1. SnGe4C (P3m1): PET-OMat-S (machine-learned potential) polycrystalline shear modulus in the Voigt-Reuss-Hill approximation 26.94 GPa, E_Hill 70.20 GPa, elastic stiffness c11 86.44 GPa, elastic stiffness c12 42.14 GPa, elastic stiffness c13 39.24 GPa, elastic stiffness c33 125.5 GPa
2. KLiTe (P4/nmm), +1% biaxial strain in the (001) plane: DFT (PBEsol) minimum optical phonon frequency ω_min at the Γ point (imaginary modes negative) 68.44 cm-1
3. CuInF4 (C2/m), under biaxial strain of -2.4% in the (001) plane, other dimensions fixed: DFT (PBEsol) mean in-plane normal stress in the tension-positive convention -2.867 GPa
4. CoRu (Pm-3m), on the lattice of CoFe: DFT (PBE) ⟨d_NN⟩ 2.462 Å, avg. NN distance at the Ru site (8 neighbors) 2.462 Å
5. Ga5AlAs6 (R3): PET-OMat-S (machine-learned potential) heat of formation -0.4 eV per atom
6. ScInGa2O6 (R3): DFT (PBEsol) computed E_gap 2.8 eV
7. MgGeN2 (P3m1), +1.6% uniaxial strain along [0001], other dimensions held: hybrid DFT (HSE06) (remark: doubtful: it includes the strain energy of another functional's geometry) E_strain 8.862 meV/atom
8. In4NAs3 (Pmm2), biaxially strained by -1% in the (010) plane: CHGNet 0.3.0 (machine-learned potential) cell volume per atom 25 Å³ per atom